DFT results

[r²SCAN+rVV10] amorphous organosilicate dielectric (SiCOH) averaging 0.67 methyl groups per silicon atom (simulated as Si27C18O45H54), one HF molecule, at rest in the lowest-energy site of one cell, centered 2.61 Å from the nearest atom of the pristine glass, shortest contact H–O 1.69 Å (remark: the glass is a bond-switching model): net charge of the molecule from Bader analysis = -0.05 e, molecular bond length = 0.955 angstrom, greatest distance moved by any atom of the glass = 0.22 angstrom, distortion energy of the glass matrix = 0.06 eV
[optB86b-vdW] antiparallel bilayer of GaS in AbbA BaaB stacking, bottom-up stacking notation, uppercase anions (remark: not checked against measurements): VB edge position relative to E_vac on the upper side = -6.128 eV, conduction band minimum relative to the top vacuum level = -4.020 eV
[DD-PBE0 + transition-state theory with r²SCAN prefactors] hydrogen interstitial (H_i) in amorphous In-Ga oxide with In:Ga = 3:1, simulation cell of 180 atoms, sample ID 7 (remark: a learned potential made the glass; the activation energy is too high, to judge by measurements): activation energy for defect diffusion (charge +1, 100–400 °C) = 1.20 eV, log10 of the frequency factor D0 for diffusion in cm²/s, charge +1, 100–400 °C = -0.9
[r²SCAN-D4//ωB97M-V] gas-phase reaction MoH2Cp2 → MoCp2 + H2 (remark: the same calculation in ωB97M-V missed its lab check on main-group barriers; a bond opens before this saddle, over an unknown barrier; the products need a change of spin): ΔH‡(298 K), single step = 155.5 kJ mol⁻¹
[HSE06 on r²SCAN geometries] low-density non-crystalline InGaZnO4 (mass density 5.24 g/cm³), O atom (bonded to 2 Ga and 1 Zn; 3.15 Å from the defect) at an O vacancy (charge 0; the missing O was bonded to 2 Ga and 1 Zn; nearest metals Ga at 1.5 Å, Ga at 1.6 Å, Zn at 1.9 Å, Zn at 3.1 Å and Ga at 3.7 Å) (remark: such values missed their lab check; a learned potential made the glass): ¹⁷O quadrupolar coupling constant C_Q = 4.28 MHz
[rev-vdW-DF2] solid Ru(C5H4Me)2, molecular crystal, space group P21/c, 4 formula units per primitive cell, hypothetical packing copied from the Fe analogue: mass density = 1.764 g/cm3, unique-axis cell parameter = 7.632 angstrom, frequency of the lowest optical mode at the Γ point = 26 cm-1
[rev-vdW-DF2] BH3 adsorbed on Cu(111): smallest bond length between B of the adsorbate and Cu of the surface = 2.13 angstrom, maximum B-H bond length within the adsorbate = 1.25 angstrom
[r2SCAN meta-GGA] amorphous Ga2O3, Ga atom (bonded to 4 O; 2.72 Å from the defect) at interstitial H (charge -1; as H on metal; nearest metals Ga at 1.6 Å, Ga at 2.0 Å, Ga at 2.7 Å, Ga at 2.8 Å and Ga at 3.2 Å) (remark: such values missed their lab check; a learned potential made the glass; usually not the lowest form at this charge): gallium-71 quadrupolar coupling C_Q = -22.1 MHz, quadrupolar asymmetry parameter ηQ = 0.22
[r²SCAN+rVV10] Al2O3 (amorphous, 7.2 surface OH per nm²), Si atom (bonded to 2 H and 2 Cl, and to O of the surface) of intact adsorbed SiH2Cl2, surface coverage 0.90 nm⁻² (remark: one small patch, and a learned potential made the glass; the surface is metastable, as it has a lower form; a bond of the surface opens): r(Si-H) = 1.47 angstrom, minimum bond distance r_min(Si–Cl) = 2.07 angstrom, max. Si-Cl bond distance = 2.31 angstrom, adsorbate–substrate bond distance d(Si–O) = 1.87 angstrom, height z (z = 0 at the top heavy atom of the adsorbate-free surface) = 0.2 angstrom
[transition-state theory on optB88-vdW//r²SCAN+rVV10] a-HfO2 with an OH site density of 6.7 sites/nm², tricarbonyl(trimethylenemethane)ruthenium adsorbed on a full inhibitor layer of (dimethylamino)trimethylsilane (bound by SiMe3(NMe2) + H* → SiC3H9* + C2H7N; 2.5 per nm²), less one molecule per cell,, A = 1.19 nm² per cell (remark: not checked against measurements; one patch of a glass that a learned potential made; with estimated vibrations): Arrhenius parameter Ea of molecular desorption at 250 °C = 0.85 eV, log10 of the molecular desorption rate constant in s⁻¹ at 150 °C = 7.4, log10 of the molecular desorption rate constant in s⁻¹ at 250 °C = 9.3, log10 of the molecular desorption rate constant in s⁻¹ at 350 °C = 10.6
[PBEsol ΔSCF on r²SCAN+rVV10 geometries] α-cristobalite SiO2(101) slab with single (Q3) silanols at a coverage of 4.9 nm⁻², C atom (in a molecule with no bond to the surface; bonded to H, 2 C and Hf; one of 5 alike) of intact adsorbed HfCp(NMe2)3, surface coverage 0.61 nm⁻² (remark: not checked against measurements): C 1s CLS (zero at C attached to H, 2 C and Hf in gas-phase Hf(C5H5)(NMe2)3) = 0.36 eV
[HSE06 hybrid DFT] argutite (germanium oxide), F hopping between interstitial positions, path: the lowest for long-range travel along one line, charge -1 (remark: a rival form or path lies close; not checked against measurements): ΔP_min, lowest principal value of the transition-state elastic dipole tensor less the orientational average of the ground-state one (P > 0 for expansion) = -2.2 eV, second-largest eigenvalue of the migration dipole tensor P_sad − ⟨Pgs⟩, ground state averaged over its orientations, positive sign for dilation = 2.5 eV, maximum eigenvalue of the elastic dipole difference P_saddle − ⟨Pgs⟩, with ⟨ ⟩ the average over orientations (positive = expansive) = 7.4 eV
[rev-vdW-DF2//r²SCAN+rVV10] Co native oxide surface model: wurtzite CoO(0001), 5.7 OH/nm², all bridging, reaction O-H* + Ru(tmm)(CO)3 → O-Ru(CO)3(tmm·H)* (Ru(tmm)(CO)3 = tricarbonyl(trimethylenemethane)ruthenium) at a full inhibitor layer of acetylacetone (enol) (bound by Hacac + OH* → C5H7O2* + H2O; 2.8 per nm²), less one molecule per cell,, A = 1.40 nm² per cell (remark: not checked against measurements; from a constrained structure, not a true saddle; the true top may be higher; this method nearly closes the oxide's gap): transition-state energy relative to the separated reactants = 1.19 eV, ETS − EIS, with the adsorbed state as initial state (IS) = 1.67 eV, transition-state energy difference between the inhibited and uninhibited surfaces (inhibited − uninhibited, each at its best site) = 0.75 eV
[LAK on r²SCAN geometries] amorphous In-Ga-Zn oxide (In:Ga:Zn = 1:2:1), O atom (neighbours Ga at 1.86 Å (which has 4 O), Zn at 1.89 Å (5 O), Ga at 1.92 Å (3 O), Zn at 2.41 Å (5 O); 2.72 Å from the defect) at an O vacancy (charge +1; the missing O was bonded to 2 Ga and 1 Zn; nearest metals Ga at 1.6 Å, Zn at 2.6 Å, Ga at 2.7 Å, Ga at 2.9 Å and Ga at 3.1 Å) (remark: not checked against measurements; a learned potential made the glass; this form is never the stable one in HSE06): ¹⁷O Fermi contact term = -76.4 MHz, ¹⁷O HFC tensor principal value of least magnitude = -65.6 MHz, oxygen-17 principal hyperfine parameter A of intermediate magnitude = -65.8 MHz, ¹⁷O HFC tensor principal value of greatest magnitude = -98.0 MHz
[r2SCAN meta-GGA] amorphous 2:1:2 indium-gallium-zinc oxide, O atom (bonded to 2 In, 1 Ga and 1 Zn; 3.20 Å from the defect) at an O vacancy (charge 0; the missing O was bonded to 2 In, 1 Ga and 1 Zn; nearest metals Zn at 1.5 Å, In at 1.9 Å, Ga at 2.5 Å, In at 2.6 Å and Zn at 3.1 Å) (remark: not checked against measurements; a learned potential made the glass; with the core hole its sign may differ): ΔEB(O 1s, initial state) with respect to the pristine-film O average = 0.33 eV, O 1s binding energy shift in the initial-state approximation, relative to the same atom without the defect = -0.16 eV
[ωB97M-V//ωB97X-D3(BJ)] dissociative ionization of gas-phase PtBr4 by electron impact to give PtBr3⁺ + Br + 2e⁻ (remark: not checked against measurements; a ground state's spin is unsure): thermochemical onset at 0 K = 11.02 eV